First-principles data

Task: estimate the DFT-r2SCAN result for P on Ge's site next to a vacancy of Ge in alpha-quartz GeO2 [P3121] (charge -1).
Answer: Ge Bader charge (one atom, 3.2 Å from the defect center) 2.48 e, O Bader charge (one atom, 3.4 Å from the defect center) -1.42 e, Ge Bader charge (one atom, 3.5 Å from the defect center) 2.48 e, O Bader charge (one atom, 3.6 Å from the defect center) -1.30 e, O Bader charge (one atom, 3.8 Å from the defect center) -1.43 e and O Bader charge (one atom, 3.9 Å from the defect center) -1.27 e

Task: estimate the r2SCAN on r2SCAN+rVV10 geometries result for a Ge atom (in GeH; bonded to H, and to 3 Pd of the surface) of reacted GeH4 (split into GeH (on Pd) and 3 × H (on Pd)) on clean Pd(111) (surface coverage 0.95 nm⁻²) (remark: other products may be lower).
Answer: Bader charge on Ge in the ground state 0.82 e, final-state Bader charge of Ge, including the core-hole charge 0.52 e and screening electrons gained by the adsorbate with the core hole (Bader count, which overstates charge transfer) 1.23

Q: What does DFT-r2SCAN give for Ge on Al's site next to Ge on Al's site in wurtzite AlN [P63mc] (charge 0, atom: Ge with 4 N at 1.81 to 1.89 Å, part of the defect)?
A: The ground-state Bader charge of Ge is 2.01 e.

Task: estimate the r2SCAN on r2SCAN+rVV10 geometries result for a Ge atom (in C10H28GeO2SbSi2; bonded to 2 O and Sb, and to O of the surface) of the adsorbed product of the step O-Ge(OEt)3* + Sb(SiMe3)3 → O-Ge(OEt)2(Sb(SiMe3)2)* + SiMe3(OEt) (earlier: Ge(OEt)4 binds at O-H and loses OEt as EtOH) on α-cristobalite SiO₂ (101) with silanol number αOH = 4.9 nm⁻² (single silanols) (surface coverage 0.61 nm⁻²) (remark: the product may have lower forms; less sure, as electrons probably drifted into a level that the hole pulls down).
Answer: final-state Bader charge of Ge, including the core-hole charge 1.85 e and screening electrons gained by the adsorbate with the core hole (Bader count, which overstates charge transfer) 0.17